## Cd2GeSiP4 in I-4
HSE06 results
calculated band gap: 2.1 eV

## NaAg3Al2 in P6/mmm
r2SCAN results
modulus of rigidity: 37 GPa
modulus of elasticity in tension: 96 GPa

## TeSe in P1
r2SCAN+rVV10 results
mass per unit volume: 5.69 g cm⁻³
formation energy with respect to competing phases: 2 meV per atom
cohesive energy per atom: 2.62 eV/atom

## NiAs-type magnesium telluride in P63/mmc, temperature: 300
HSE06 results
lattice thermal conductivity along the c axis at 300 K (BTE, HSE06): 3.28 W m⁻¹ K⁻¹